Simulation summary

| crystal | space group | system | theory | remark | result |
|---|---|---|---|---|---|
| Li2MoBr6 | R-3, No. 148 | - | r2SCAN+rVV10 | - | calculated band gap 0.0 eV |
| (120) Cs3AuSn4 surface | Pmmn, No. 59 | - | r²SCAN | - | surface energy 0.2 J/m2 |
| Gd3BiO3 | C2/m, No. 12 | - | r²SCAN | - | volume 20 Å³/atom |
| (114) RuZn3 surface | I4/mmm, No. 139 | slab: large | RPBE | - | adsorption energy of H2O by RPBE -0.10 eV; adsorption energy of NH3 by RPBE -0.51 eV; adsorption energy of H2O less that of NH3 by RPBE 0.417 eV |
| (0001) MnNi4Zn3 surface | R-3m, No. 166 | - | r²SCAN | - | surface energy 2.0 J/m2 |
| MnWO4 | P2/c | - | r2SCAN+U | - | lowest optical vibration at Γ 90 cm⁻¹ |
| ScMo2O6 | P21/c | - | r2SCAN+rVV10 | - | largest atomic moment 0.12 μB; magnetisation 0.06 T; size of the spin polarisation at Fermi level 3 % |
| (10-11) Zr6O2N surface | P-31m, No. 162 | - | r²SCAN | - | surface energy 2.0 J/m2 |
| ordered ZnSiSb1.9375As0.0625 | C2, No. 5 | - | HSEsol | - | density 5.21 g/cm³; energy above competing phases 41 meV/atom |
| scheelite SrWO4 | I4_1/a, No. 88 | ion: Cu, by: interstitial, directions: 1 | a search for hops corrected in HSE06 (with a learned potential, which alone relaxed some or all structures) | - | migration barrier for interstitial Cu along the easiest path, by HSE06 0.913 eV |
| (111) VCo2Ni surface | P4/mmm, No. 123 | - | r²SCAN | on (111), next to Co and V | energy of H2S's fragments side by side in r2SCAN -2.10 eV |
| La4Ge2Sb | I-42d, No. 122 | - | r²SCAN | - | volume 31 Å³/atom |
| Ba2Sb2O7 | Imma, No. 74 | - | r²SCAN | - | bulk modulus 139 GPa |
| ZnNiSi2O6 | C2/c, No. 15 | - | r2SCAN+U | - | volume 11 Å³/atom |
| ScNi5 | P6/mmm, No. 191 | - | r²SCAN | - | largest atomic moment 0.52 μB; magnetisation 0.30 T; size of the spin polarisation at Fermi level 51 %; lead of parallel spins over the best other order 24 meV per magnetic atom |
| Al5Sb3Te3 | Pmm2, No. 25 | - | DD-r2SCANH with spin-orbit coupling | - | calculated band gap 1.7 eV |